Computed values

Q: What does r2SCAN meta-GGA give for a pair made of scandium substituting for aluminum and scandium substituting for aluminum in wurtzite AlN [P63mc, #186] (charge 0) (remark: such values missed their lab check)?
A: The initial-state N 1s binding-energy shift from the perfect crystal (one atom 1.3 Å from the defect's centre) is -0.25 eV, the initial-state N 1s binding-energy shift from the perfect crystal (one atom 2.1 Å from the defect's centre) is -0.02 eV, the initial-state N 1s binding-energy shift from the perfect crystal (mean over 2 atoms 2.6 Å from the defect's centre) is -0.24 eV, the initial-state N 1s binding-energy shift from the perfect crystal (mean over 2 atoms 3.1 Å from the defect's centre) is -0.28 eV, the initial-state N 1s binding-energy shift from the perfect crystal (one atom 3.5 Å from the defect's centre) is -0.12 eV and the initial-state N 1s binding-energy shift from the perfect crystal (one atom 4.3 Å from the defect's centre) is 0.42 eV.